- FeCoPtNi (space group R3m), (11-20) surface, 7.8 Å film: vdW-DF-C09 work function φ 4.57 eV
- cubic Y-Sc-Ir-Zn compound YScIrZn (space group F-43m), (110)-oriented surface, film thickness 9.5 Å: HSE06 hybrid DFT density of states N(E) averaged over approximately EF ± 0.2 eV 0.605 states/eV per atom
- orthorhombic Sr-Pt-Cu-Al compound SrPtCuAl5 (space group Imm2), (010)-oriented surface, film thickness 10.9 Å: SevenNet-0 (machine-learned potential) surface energy σ 0.88 J/m²
- monoclinic KAsF6 (potassium hexafluoroarsenate) (space group C2/m), (010)-oriented surface, film thickness 3.8 Å: r²SCAN+D4 surface energy σ 0.13 J/m²
- rhombohedral Mg-Pt-Zn-Ga compound MgPt2Zn2Ga2 (space group R-3m): r²SCAN+rVV10 density of states N(E) averaged over approximately EF ± 0.4 eV 0.246 states/eV per atom
- In5AlAs2P4 (space group P1): r2SCAN meta-GGA reciprocal of the direction-averaged inverse hole effective mass 0.216 m_e, ΔE_mix vs. R3 In5AlAs6 and R3 In5AlP6 2.509 meV atom⁻¹
- triclinic CrGaSe3 (chromium gallium selenide) (space group P-1), Al on the Ga site, site fraction 1/6: r²SCAN+rVV10 unit cell dimension a 3.727 angstrom, unit cell dimension b 6.285 angstrom, length of lattice vector c 10.11 angstrom, average of the 4 shortest interatomic distances from the doping site 2.388 angstrom, relative change in volume per atom 0.080 %
- hexagonal Mo-Pt compound MoPt5 (space group P-62m): PET-OMat-S (machine-learned potential) lowest ω_opt(Γ) (< 0 if imaginary) 63.13 1/cm